Calculated properties

| formula | space group | case | theory | remark | result |
|---|---|---|---|---|---|
| alpha-cristobalite SiO₂ (101) surface, single silanol coverage 4.9 /nm² | - | reaction O-H* + Zr(NMe2)4 → O-Zr(NMe2)3* + HNMe2 (first ligand exchange), slab model with a 1.63 nm² lateral cell | r2SCAN+rVV10 | - | zero-point correction to E_ads before reaction 0.03 eV; zero-point vibrational contribution to the energy of reaction, from isolated reactants to isolated products 0.03 eV |
| lone Pt adatom at a B-type step edge on the Pt(111) surface | - | - | transition-state theory on r2SCAN+rVV10 with PBEsol's prefactor | this method missed its lab check on barriers; the slab's magnetism may be an artefact; the prefactor is assumed, and may be tenfold off | push-out rate per path for descending the step at 25 °C 1.6 s⁻¹; push-out rate per path for descending the step at 100 °C 430 s⁻¹; push-out rate per path for descending the step at 250 °C 250000 s⁻¹; push-out rate per path for descending the step at 400 °C 8.4e+06 s⁻¹ |
| hydroxylated (1̄11) surface of monoclinic HfO₂ with 2.3 terminal and 2.3 bridging OH groups per nm² | - | Cl atom (bonded to Al, and to Hf of the surface) of intact adsorbed AlMe2Cl, 0.76 nm⁻² coverage | PBEsol ΔSCF on r2SCAN+rVV10 geometries | not checked against measurements | core-level Cl 2p3/2 binding-energy shift (relative to Cl bonded to Al in gaseous AlMe2Cl) -1.63 eV |
| BC(a) → B(a) + C(a) step on the TaSi₂(101̄2) slab terminated by Si | - | - | harmonic transition-state theory on r2SCAN+rVV10//rev-vdW-DF2 | the same calculation in rev-vdW-DF2 missed its lab check on barriers | log10 of the forward rate coefficient in s⁻¹ at 200 °C -4.5; log10 of the forward rate coefficient in s⁻¹ at 300 °C -1.4; log10 of the forward rate coefficient in s⁻¹ at 400 °C 0.7 |
| amorphous In-Ga-Zn oxide (In:Ga:Zn = 2:1:1) | - | In atom (bonded to 5 O at 2.07 to 2.40 Å), defect-free, quenched sample 4 | HSE06 on r2SCAN geometries | such values missed their lab check, which had only other elements; a learned potential made the glass; the sign means little, as η is near 1 | ¹¹⁵In quadrupole coupling C_Q (eQV_zz/h) 364 MHz |
| native oxide of tungsten, modeled as amorphous WO₃ with 4.1 OH per nm² | - | reaction C2H3O2* + H2O → AcOH + OH* at a full inhibitor layer of acetic acid (bound by AcOH + OH* → C2H3O2* + H2O; 3.4 per nm²), 1.46 nm² of surface per supercell | r2SCAN+rVV10 | this method missed its lab check on layers' densities and losses; one patch of a glass that a learned potential made; other bonds change too | ΔE, separated reactants → adsorbed products -1.02 eV; ΔEr for non-interacting reactants going to non-interacting products -0.46 eV; gaseous product desorption energy 0.56 eV |
| a Ga dangling bond (backed by three N) near the interface of SiO2 on the polar faces of Al0.25Ga0.75N | - | 0.6 Å into the Al0.25Ga0.75N from interface 1, the metal face, (0001), of Al0.25Ga0.75N against SiO2, total charge +1, reaction: Ga-H + H on an anion → bare Ga + H2 | r2SCAN meta-GGA | one path at one site in one model; not checked against measurements | relative TS energy (reference: neutral dangling bond alone + H₂ gas + hole at Ev of Al₀.₂₅Ga₀.₇₅N) -2.38 eV; final-state energy minus the summed energies of the lone neutral dangling bond, gas-phase H₂ and a hole at the Al₀.₂₅Ga₀.₇₅N valence band edge -2.45 eV |
| aqueous cleavage of the Ge-O bond of Ge(OH)3-OSiH3 (a cluster model of SiGe's oxide) by acetic acid | - | 1 M etchant, 3 more waters treated explicitly, associative channel, distinct from the lowest-lying path found | ωB97M-V/SMD//B3LYP-D4 | this method missed its lab check | activation free energy at 25 °C (largest rise from the reactants or any earlier minimum) 67.5 kJ/mol |
| PbZn₅La₂ | Cmcm | r2SCAN-relaxed structure, a < c < b | HSE06 + Boltzmann transport with a constant mean free path | the same calculation in r2SCAN missed its lab check; a component's sign depends on the scattering that is assumed; so anisotropic that a polycrystal's value can lie far from the mean | low-field Hall coefficient R0 for H ∥ a at T = 295 K -6.16 ×10⁻¹⁰ m³/C; ordinary RH (B ∥ b, B → 0, 295 K) 1.81 ×10⁻¹⁰ m³/C; low-field ordinary RH (295 K, H ∥ c) 0.062 ×10⁻¹⁰ m³/C; orientation-averaged normal Hall coefficient at 295 K (low field, negative for n-type conduction) -1.43 ×10⁻¹⁰ m³/C |
| AlRu | Pm3̄m | (2 1̄ 1)-oriented surface, unreconstructed, vicinal to Al-ended (100), lowest-energy edge termination in PBEsol at midway chemical potentials, whose least coordinated atom is Al with 6 neighbours, stoichiometric | DFT (PBEsol) | not checked against measurements | WF 4.30 eV |
| Hf(OEt)4 adsorbed on TiN(111), with a full layer of NH in the places of the next N | - | molecularly adsorbed at 0.68 per nm² | r2SCAN+rVV10 | an idealized termination | shortest Hf_ads–N_surf bond distance 2.38 Å; shortest Hf_ads–H_surf bond distance 2.31 Å; min. d(H···O), H-bond with surface N-H as the donor 1.68 Å; largest change in d(Hf–O) from the free to the adsorbed molecule 0.166 Å; largest change in d(C–H) from the free to the adsorbed molecule 0.010 Å |
| cubic diamond (C) | - | substitutional N complexed with substitutional Al, charge 0, atom: N with 3 C at 1.51 Å and 1 Al at 1.76 Å, part of the defect | PBEsol ΔSCF on r2SCAN geometries | such values missed their lab check | N 1s BE shift referenced to the nitrogen-on-carbon defect with charge +1 -2.31 eV |